## crystalline Zr3WN4/a-HfO2 interface, with 4.5 interfacial O atoms per nm²
r2SCAN results
remark: a learned potential made the glass; this method failed its lab check
eWF: 4.332 eV

## crystalline MoTiC2/a-HfSiO4 interface
r2SCAN results
remark: a learned potential made the glass; this method failed its lab check
eWF: 4.619 eV

## Mo3Sr on amorphous HfSiO4
r2SCAN results
remark: a learned potential made the glass; this method failed a lab check: effective work function on HfO₂
eWF: 3.604 eV

## crystalline BeNi on amorphous HfO2 with 4.5 O/nm² between them
r2SCAN results
remark: a learned potential made the glass; this method failed its lab check
eWF: 4.365 eV

## Pt3Al/a-SiO2 interface
r2SCAN results
remark: a learned potential made the glass
eWF: 4.844 eV
separated-electrode WF: 5.129 eV
work of separation with slabs frozen at the interface geometry: 0.465 J m⁻²

## crystalline Ta3NbN4/a-Al2O3 interface, with 4.5 interfacial O atoms per nm²
r2SCAN results
remark: a learned potential made the glass; this method failed its lab check
eWF: 4.914 eV

## largely disordered Sc3Nb/a-Al2O3 interface, with 2 interfacial O atoms per nm²
r2SCAN results
remark: a learned potential made the glass; this method failed its lab check
eWF: 3.089 eV

## crystalline Nb3MoC4/a-ZrO2 interface, with 4.5 interfacial O atoms per nm²
r2SCAN results
remark: a learned potential made the glass; this method failed its lab check
eWF: 3.986 eV

## Nb3Ti/a-ZrO2 interface
r2SCAN results
remark: a learned potential made the glass; this method failed a lab check: effective work function on HfO₂
eWF: 3.735 eV

## crystalline Pt3Al/a-Al2O3 interface
r2SCAN results
remark: a learned potential made the glass; this method failed its lab check
eWF: 5.055 eV

## crystalline Hf3ZrN4/a-HfSiO4 interface, with 4.5 interfacial O atoms per nm²
r2SCAN results
remark: a learned potential made the glass; this method failed its lab check
eWF: 4.333 eV

## largely disordered Cd3Pt/a-HfO2 interface, with 4.5 interfacial O atoms per nm²
r2SCAN results
remark: a learned potential made the glass; this method failed its lab check
eWF: 4.802 eV